Simulation summary

At the r²SCAN level, PbCd3Se2Te2 [Cm] shows an atomic volume of 33.2 Å^3/atom.
According to r²SCAN, chalcopyrite BeSiP2 has a density of 2.463 g/cm^3, a mean nearest-neighbor separation of 2.194 angstrom, a cell parameter a of 5.117 angstrom, a c-axis lattice parameter of 10.20 angstrom and a Be-site bond length averaged over the 4 nearest neighbours of 2.174 angstrom.
According to r²SCAN, kotulskite (PdTe) (-1.2% uniaxial strain along [1-100]) has a near-Fermi-level density of states (DOS, window half-width ≈ 0.2 eV) of 0.512 states/eV per atom, an average Fermi velocity of 5.768 10⁵ m/s, an E(ε) − E(0) of 0.520 meV atom⁻¹ and a σ (uniaxial, tension positive) of -0.664 GPa.
At the HSE06 level, CdZn3Se4 [R3m] shows a cell parameter a of 4.101 angstrom, a c-axis lattice parameter of 40.46 angstrom, a density of 5.280 g/cm^3, a mean nearest-neighbor separation of 2.486 angstrom, a shortest center-to-vertex distance in the Cd coordination polyhedron of 2.601 angstrom and a d_max from Cd to its first coordination shell of 2.645 angstrom.
At the r²SCAN level, intermetallic NiSn [#191] shows a near-Fermi-level density of states (DOS, window half-width ≈ 0.2 eV) of 0.610 states/eV per atom.
According to PBEsol, the barium titanium telluride Ba3Ti2Te6 [#139] has a vt (polycrystal) of 1.551 km/s and a Debye characteristic temperature from elastic data of 159.1 K.
At the OFR2 level, intermetallic Ru2NiGa [#123] shows an atomic volume of 12.6 Å^3/atom.
According to PBEsol+D3(BJ), Cu2GeTe3 [#44] (+1% biaxial strain in the (010) plane) has a near-Fermi-level density of states (DOS, window half-width ≈ 0.2 eV) of 0.205 states/eV per atom.